Relaxed structures from a DFT study of the aqueous equilibrium [Mn(H2PO4)(H2O)5]⁺ + H2PO4⁻ ⇌ [Mn(H2PO4)2(H2O)4] + H2O; ligand, in any protonation state: phosphate

They can include metastable forms and fragments. Learned potentials proposed many of the starting structures.

A dissolved species (12 H, 1 Mn, 12 O and 2 P atoms, sextet), relaxed in B3LYP-D4 in a continuum of water:
27
pbc="F F F"
Mn 0.106 -1.143 0.058
O -0.372 0.578 -1.226
P 0.666 1.521 -1.82
O 0.998 2.643 -0.745
O 1.901 0.867 -2.354
O 0.024 2.338 -3.04
O -1.11 -0.255 1.602
P -1.252 1.25 1.647
O -2.181 1.719 0.433
O -2.081 1.713 2.924
O 0.044 2.019 1.654
O 0.689 -2.962 1.212
O 1.806 -0.086 1.126
O 1.539 -1.695 -1.552
O -1.58 -2.309 -0.794
H 0.642 2.454 0.177
H -0.769 2.851 -2.806
H -1.765 1.387 -0.403
H -2.9 1.213 3.084
H 1.146 -2.797 2.052
H -0.021 -3.589 1.425
H 1.4 0.752 1.446
H 2.542 0.183 0.554
H 1.826 -0.83 -1.948
H 2.349 -2.141 -1.261
H -1.362 -3.124 -1.274
H -2.285 -2.557 -0.173

A dissolved species (10 H, 1 Mn, 11 O and 2 P atoms, sextet), relaxed in B3LYP-D4 in a continuum of water:
24
pbc="F F F"
Mn 0.56 -0.844 0.66
O 1.589 1.278 -2.004
P 0.166 0.565 -2.265
O -0.959 1.533 -2.102
O 0.169 0.141 -3.804
O 0.209 -0.665 -1.393
O -0.415 0.793 1.471
P -1.881 1.183 1.345
O -2.07 2.193 0.146
O -2.276 2.176 2.54
O -2.822 0.012 1.285
O 1.709 -2.376 1.675
O -1.219 -2.101 1.042
O 2.481 0.263 0.472
H 1.683 2.164 -2.393
H -1.621 1.917 -0.72
H 0.837 -0.527 -4.039
H -2.422 1.724 3.388
H 2.645 -2.498 1.447
H 1.33 -3.268 1.738
H -1.473 -2.705 0.327
H -1.959 -1.434 1.121
H 2.449 0.746 -0.38
H 3.292 -0.269 0.444

A dissolved species (12 H, 1 Mn, 12 O and 2 P atoms, sextet), relaxed in B3LYP-D4 in a continuum of water:
27
pbc="F F F"
Mn 0.051 -1.131 0.112
O -0.403 0.58 -1.193
P 0.646 1.507 -1.792
O 0.977 2.643 -0.731
O 1.881 0.835 -2.305
O 0.021 2.309 -3.03
O -1.143 -0.215 1.654
P -1.276 1.292 1.68
O -2.201 1.752 0.459
O -2.1 1.778 2.95
O 0.026 2.053 1.675
O 0.535 -2.942 1.317
O 1.763 -0.077 1.172
O 1.492 -1.712 -1.484
O -1.65 -2.269 -0.749
H 0.621 2.466 0.193
H -0.776 2.824 -2.814
H -1.789 1.406 -0.373
H -2.925 1.289 3.116
H 0.617 -3.783 0.837
H 1.333 -2.882 1.867
H 1.366 0.77 1.479
H 2.501 0.176 0.596
H 1.788 -0.852 -1.885
H 2.297 -2.159 -1.18
H -1.438 -2.909 -1.447
H -2.217 -2.749 -0.124

A dissolved species (12 H, 1 Mn, 12 O and 2 P atoms, sextet), relaxed in B3LYP-D4 in a continuum of water:
27
pbc="F F F"
Mn -0.006 -1.174 0.122
O -0.4 0.54 -1.203
P 0.684 1.431 -1.795
O 1.001 2.588 -0.753
O 1.92 0.724 -2.254
O 0.114 2.214 -3.071
O -1.185 -0.223 1.658
P -1.29 1.283 1.658
O -2.193 1.754 0.426
O -2.173 1.684 2.919
O 0.027 2.023 1.642
O 0.409 -2.989 1.346
O 1.722 -0.152 1.188
O 1.441 -1.807 -1.447
O -1.731 -2.265 -0.752
H 0.638 2.422 0.172
H -0.673 2.757 -2.894
H -1.761 1.424 -0.403
H -2.198 2.637 3.114
H 0.484 -3.834 0.874
H 1.195 -2.94 1.914
H 1.345 0.71 1.477
H 2.472 0.071 0.615
H 1.772 -0.955 -1.839
H 2.226 -2.279 -1.126
H -1.534 -2.901 -1.458
H -2.306 -2.741 -0.131

A dissolved species with 12 outer waters (36 H, 1 Mn, 24 O and 2 P atoms, sextet), relaxed in B3LYP-D4 in a continuum of water:
63
pbc="F F F"
Mn -0.224 -0.278 -0.123
O -0.716 1.075 -1.707
P 0.141 2.156 -2.341
O 0.093 3.454 -1.445
O 1.568 1.722 -2.606
O -0.54 2.636 -3.689
O -1.621 0.629 1.226
P -1.862 2.125 1.408
O -3.172 2.571 0.647
O -2.286 2.433 2.895
O -0.663 2.959 1.002
O 0.412 -2.03 1.112
O 1.314 1.056 0.875
O 1.415 -0.883 -1.605
O -1.792 -1.581 -1.043
H -0.233 3.278 -0.497
H -0.572 1.872 -4.355
H -3.275 2.193 -0.29
H -1.605 2.145 3.596
H -0.267 -2.744 1.045
H 1.265 -2.365 0.757
H 0.775 1.861 1.061
H 2.078 1.369 0.322
H 1.72 -0.032 -1.991
H 2.162 -1.285 -1.105
H -1.491 -1.817 -1.948
H -1.915 -2.414 -0.541
O -2.777 -1.367 2.59
H -2.436 -0.589 2.073
H -3.73 -1.22 2.689
O -1.899 -3.419 1.014
H -2.328 -2.79 1.648
H -2.174 -4.311 1.271
O 2.316 0.943 -5.108
H 2.122 1.223 -4.179
H 2.857 0.143 -5.024
O 3.371 1.954 -0.636
H 2.802 1.914 -1.447
H 4.046 1.27 -0.763
O -1.169 -0.987 4.842
H -1.799 -1.147 4.102
H -0.328 -1.399 4.536
O -0.418 0.523 -5.26
H 0.56 0.578 -5.382
H -0.53 -0.251 -4.662
O 1.181 -1.976 3.762
H 0.851 -2.056 2.834
H 1.431 -2.876 4.023
O -0.47 -1.696 -3.486
H 0.325 -1.538 -2.927
H -0.296 -2.526 -3.955
O -0.608 1.638 4.691
H -0.789 0.658 4.769
H 0.3 1.704 4.357
O 3.022 -2.085 0.238
H 3.216 -1.51 1.023
H 3.74 -2.732 0.183
O 3.128 -0.416 2.416
H 2.596 -0.957 3.038
H 2.466 0.187 2.014
O -3.357 1.519 -1.72
H -3.543 2.177 -2.408
H -2.39 1.308 -1.816
